Task: estimate the RPBE on rescaled r²SCAN geometries result for a suspended (001)-oriented film, 1.02 nm in thickness, of titanium aluminide (P4/mmm) (slab of 5 atomic layers with two Al-terminated surfaces, Miller indices based on the 4-atom cell).
Answer: DOS at EF 1.02 states/(eV atom)

Q: What does DFT (PBEsol) give for randomly placed S atoms on Al sites in RuAl (Pm-3m) (6.1 per 100 lattice sites, or 12% of the Al sites)?
A: The DOS at EF is 0.64 states/(eV atom).

Task: estimate the PBEsol on rescaled r²SCAN geometries result for a suspended (0001)-oriented film, 0.22 nm in thickness, of niobium disilicide (P6₂22) (thickness of 1 atomic plane) (remark: another spin state competes).
Answer: DOS at EF 2.95 states/(eV atom)

Q: What does RPBE on rescaled r²SCAN geometries give for a suspended (100)-oriented film, 0.64 nm in thickness, of titanium mononitride (Fm3̄m) (number of atomic layers N = 3)?
A: The DOS at EF is 0.406 states/(eV atom).

Q: What does DFT (PBEsol) give for a-Ti₇₂Si₁₈N₁₀ (amorphized by a melt-quench cycle) (remark: a learned potential made the glass)?
A: The DOS at EF is 0.97 states/(eV atom).

Task: estimate the DFT (PBEsol) result for amorphous RhSi (melt-quenched) (remark: not fully relaxed; a learned potential made the glass).
Answer: DOS at EF 0.33 states/(eV atom) and energy above the Pnma crystal 0.222 eV/atom

Q: What does DFT (r2SCAN) give for a freestanding NW (wire axis ∥ [001], D = 0.48 nm) of titanium monosilicide (Pnma) (6 atoms per unit cell, composition Ti₃Si₃) (remark: partly reconstructed from the ideal cut; magnetic here, unlike the bulk, perhaps spuriously; functionals differ widely on its moments)?
A: The DOS at EF is 0.239 states/(eV atom).

Task: estimate the r²SCAN on PBEsol geometries result for randomly distributed O interstitials in copper dialuminide (I4/mcm) (defect-to-lattice-site ratio 6.2:100).
Answer: DOS at EF 0.27 states/(eV atom)

Q: What does r²SCAN on PBEsol geometries give for random substitution of aluminum by ruthenium in Ru₂Al₃ intermetallic (I4/mmm) (6.0 defects per 100 lattice sites, i.e. 10% of the Al sublattice) (remark: run without spin, though such a defect may be magnetic)?
A: The DOS at EF is 0.47 states/(eV atom).

Q: What does PBEsol + non-self-consistent spin-orbit coupling on rescaled r²SCAN geometries give for a free-standing 1.8 nm thick (112) film of TaAs (I41md) (16 atomic layers, unlike faces with the top one Ta-terminated) (remark: functionals differ widely on its moments; run without spin, though it may be magnetic)?
A: The DOS at EF is 0.488 states/(eV atom).

Task: estimate the PBEsol on rescaled r²SCAN geometries result for a suspended (111)-oriented film, 2.28 nm in thickness, of molybdenum (Im3̄m) (number of atomic layers N = 25).
Answer: DOS at EF 0.685 states/(eV atom)

Task: estimate the RPBE on rescaled r²SCAN geometries result for a freestanding NW (wire axis ∥ [111], D = 0.81 nm) of iridium (Fm3̄m) (24 atoms/cell) (remark: functionals differ widely on its moments).
Answer: DOS at EF 1.72 states/(eV atom)

Task: estimate the r²SCAN on PBEsol geometries result for vacancies created by randomly removing Al atoms in vanadium trialuminide (I4/mmm) (D022 structure, 6.2 per 100 lattice sites, or 8% of the Al sites, begun with parallel moments) (remark: a cell changed shape, which a film might not allow; this functional tends to overestimate metals' moments).
Answer: DOS at EF 0.24 states/(eV atom)

Task: estimate the r²SCAN on PBEsol geometries result for randomly placed B atoms on Si sites in TiSi2 (Fddd) (2.9 per 100 lattice sites, or 4% of the Si sites).
Answer: DOS at EF 0.37 states/(eV atom)

Task: estimate the DFT (PBEsol) result for random substitution of silicon by boron in tungsten disilicide (I4/mmm) (5.8 defects per 100 lattice sites, i.e. 9% of the Si sublattice).
Answer: DOS at EF 0.27 states/(eV atom)

Task: estimate the r²SCAN on PBEsol geometries result for randomly placed Zr vacancies in ZrAl (Cmcm) (6.2 per 100 lattice sites, or 12% of the Zr sites) (remark: many defects may have changed form on relaxing).
Answer: DOS at EF 0.69 states/(eV atom)